Computed values

Compound  System  Theory  Remark  Surface stress along the 5.18 Å cell edge (tensile positive) [N/m]  Transverse surface stress (90° to the 5.18 Å cell axis, tensile > 0) [N/m]  Absolute in-plane shear surface stress parallel to the 5.18 Å cell edge [N/m]
unsupported (1̄01) nanosheet comprising 8 cationic layers of m-HfO₂ (P21/c)  1×2 in-plane supercell, unpassivated  r2SCAN+rVV10  not checked against measurements  -2.32  5.34  0.00